Simulation summary

PBEsol ΔSCF on r2SCAN geometries run on monoclinic ZrO2 (P21/c), Cl on the O site neighboring an interstitial H atom, charge 0, on the O site with 3 Zr at 2.05 to 2.16 Å, atom: Cl with 5 Zr at 2.44 to 3.19 Å and 9 O at 2.56 to 3.02 Å, part of the defect (remark: such values missed their lab check, which had only other elements) finished: Cl 2p core-level shift with respect to Cl_O in the +1 charge state = -0.34 eV
PBEsol ΔSCF on r2SCAN geometries run on 2H-WS2 (P63/mmc), Cl on S's site next to interstitial H, 2H polytype, at the measured lattice, charge 0, atom: Cl with 2 W at 2.54 Å and 6 S at 2.81 to 3.24 Å, part of the defect (remark: such values missed their lab check, which had only other elements) finished: Cl 2p core-level shift with respect to Cl_S in the +1 charge state = -2.06 eV
PBEsol ΔSCF on r2SCAN geometries run on Si, substitutional Sb neighboring an interstitial Cl atom, charge 0, atom: Cl with 1 Si at 2.08 Å and 1 Sb at 2.69 Å, part of the defect (remark: such values missed their lab check, which had only other elements; one k-point can split like atoms by about 0.3 eV) finished: Cl 2p XPS chemical shift vs. interstitial Cl (q = +1) = -1.35 eV